First-principles data

monoclinic intermetallic RhCoNi2Pt2 in #8; GGA-PBEsol; calculated energy band gap: 0.0 eV
Pb4SSe2Te in R3m; HSE06; calculated energy band gap: 0.9 eV